DFT results

Co_Al substitution at the Σ3 (111)[1-10] STGB in CsCl-type RuAl, solute coverage 3.24 atoms/nm² by DFT-r2SCAN -> shortest Co-Ru contact 2.51 Å, shortest Co-Al contact 3.05 Å, net Bader charge of the Co solute atom 0.32 e, dilation normal to the GB plane relative to the clean GB -0.01 Å